Computed values

With r²SCAN+rVV10, we obtain for PaPo2 (Immm) a number of electrons in occupied 6d states per Pa atom of 2.7, a DOS-weighted average of E − E_F over occupied Pa 6d states of -3.34 eV, a number of electrons in occupied 5f states per Pa atom of 1.8, a DOS-weighted average of E − E_F over occupied Pa 5f states of -0.76 eV, a number of electrons in occupied 6p states per Po atom of 4.1 and a DOS-weighted average of E − E_F over occupied Po 6p states of -2.99 eV. Calculations on Mn3(SeO3)3·H2O (P-1) with r²SCAN+U yield a number of electrons in occupied 2p states per O atom of 4.9 and an O 2p-band center vs. VBM (occupied states) of -4.26 eV.